| formula | space group | system | method | remark | γ_surf [J m⁻²] |
|---|---|---|---|---|---|
| TaW | #65 | (010) slab, 13.9 Å film | DFT-PBE | - | 2.74 |
| W2Co2BP | Pmn21 | (010) surface, 17.5 Å film | DFT-PBE | doubtful: it includes the strain energy of another functional's geometry | 2.67 |
| ThCr2Si2-type BaPd2As2 | - | (100) slab, 4.4 Å film | DFT-PBEsol | - | 0.71 |
| hcp yttrium | - | (11-20) slab, 9.0 Å film | DFT-PBE | doubtful: it includes the strain energy of another functional's geometry | 1.01 |